Q: What does r²SCAN give for monoclinic MgZr5In6 (space group C2/m)?
A: The real part of the dielectric constant at a wavelength of 633 nm is 3.4 and the optical dielectric constant (imaginary part, 633 nm) is 20.

Task: estimate the r²SCAN result for Y5Pt2Ag (space group I4/mcm).
Answer: interstitial electron count per f.u. 0.10

Q: What does r²SCAN give for orthorhombic Au6Bi5 (space group Cmmm)?
A: The formation energy is 0.04 eV/atom.

Q: What does r²SCAN give for antifluorite diberyllium boride?
A: The ⟨q_Bader⟩(Be) is 1.60 e and the ⟨q_Bader⟩(B) is -3.20 e.

Q: What does r²SCAN give for hexagonal YWGe3 (space group P6_3/mmc)?
A: The formation energy is -0.23 eV/atom.

Q: What does r²SCAN give for monoclinic Cu2ZrTeSeS (space group C2/m)?
A: The average Bader volume of Cu is 14.2 Å³, the average Bader volume of Zr is 13.9 Å³, the average Bader volume of Te is 33.6 Å³, the average Bader volume of Se is 34.0 Å³ and the average Bader volume of S is 28.1 Å³.

Q: What does r²SCAN+rVV10 give for triclinic C10H26IKN2O6 (space group P-1)?
A: The O–H nearest-neighbor distance is 0.97 Å, the C–H nearest-neighbor distance is 1.09 Å, the C–O nearest-neighbor distance is 1.24 Å, the C–N nearest-neighbor distance is 1.50 Å, the K–O nearest-neighbor distance is 2.73 Å and the H–I nearest-neighbor distance is 2.97 Å.

Task: estimate the r²SCAN result for monoclinic Ti8C3N2 (space group C2/m).
Answer: real part of the dielectric constant at a wavelength of 633 nm 1.0 and optical dielectric constant (imaginary part, 633 nm) 21